Calculated properties

InAl3As3Sb in Cm by PBEsol => min. optical phonon freq. at Γ (imag. as negative) 46.65 cm-1
Ga4In4Mg in I4/mmm, no. 139, neutral antisite In on the Ga sublattice, 27-atom supercell, elemental reference states by HSE06 (remark: doubtful: it includes the strain energy of another functional's geometry) => defect formation enthalpy ΔH_f 0.19 eV
YPt2Al in R-3m, (11-20) surface, 8.7 Å film by MS-PBEl => average DOS within approximately ±0.2 eV of the Fermi level 0.543 states/eV per atom
SnZrHfN in P-6m2, no. 187 by HSE06 => average DOS within approximately ±0.4 eV of the Fermi level 0.372 states/eV per atom